[HSE06 (partly with r²SCAN force constants) + T-matrix and Boltzmann transport] 3C-SiC (space group F-43m), In on C's site, charge +2, 3 unpaired electrons, no free-carrier scattering, 1e20 defects/cm³ (remark: the same calculation in r2SCAN missed its lab check on dopants that give free carriers; the defect's scattering is probably a little low; leaves out scattering by the defect's spin or reorientation; may not be converged in the phonon mesh; from a small supercell, whose images affect the defect strongly): κL reduction at 300 K = 66 %, Δ(1/κ) at 300 K = 3.7 m K/kW